In-Ga-Zn oxide (amorphous, 1:1:4 metal atomic ratio), O atom (of a hydroxyl; neighbours Zn at 1.97 Å (which has 4 O), Zn at 2.08 Å (5 O), Zn at 2.21 Å (5 O); H at 0.976 Å; 0.98 Å from the defect) at interstitial H (charge +1; as a hydroxyl; nearest metals Zn at 2.4 Å, Zn at 2.5 Å, Zn at 2.5 Å, Zn at 2.7 Å and In at 3.2 Å) by r²SCAN (remark: such values missed their lab check; a learned potential made the glass) => ¹⁷O quadrupolar coupling constant C_Q -5.67 MHz, quadrupolar asymmetry parameter η_Q 0.54
gaseous AsMe2Ph, name: dimethyl(phenyl)arsine by G0W0@ωB97X-D3(BJ)//ωB97X-D3(BJ) => binding energy of occupied level 1 counted down from the HOMO, degenerate levels counted once 8.8 eV, binding energy of occupied level 2 counted down from the HOMO, degenerate levels counted once 9.1 eV, binding energy of occupied level 3 counted down from the HOMO, degenerate levels counted once 10.8 eV, binding energy of occupied level 4 counted down from the HOMO, degenerate levels counted once 11.2 eV, binding energy of occupied level 5 counted down from the HOMO, degenerate levels counted once 12.2 eV, binding energy of occupied level 6 counted down from the HOMO, degenerate levels counted once 12.7 eV
amorphous gallium zinc oxide with an atomic Ga:Zn ratio of 2:1, O atom (bonded to 2 Ga and 1 Zn; 3.08 Å from the defect) at an O vacancy (charge +2; the missing O was bonded to 2 Ga and 1 Zn; nearest metals Zn at 2.2 Å, Ga at 2.7 Å, Ga at 3.3 Å, Ga at 3.5 Å and Zn at 3.5 Å) by LAK on r2SCAN geometries (remark: such values missed their lab check; a learned potential made the glass) => ¹⁷O quadrupolar coupling constant C_Q 6.23 MHz
wurtzite AlN (space group P63mc), Ca on Al's site next to interstitial H, charge +1, spin 1/2, about C1 symmetry, nucleus: N with 4 Al at 1.85 to 1.90 Å, 2.82 Å from the atom with the most spin by r2SCAN on HSE06 geometries (remark: in a test radical the isotropic part was over 25% off the all-electron value) => a_iso(¹⁴N) 4.23 MHz, ¹⁴N anisotropic hyperfine constant b (A∥ = a + 2b) 3.59 MHz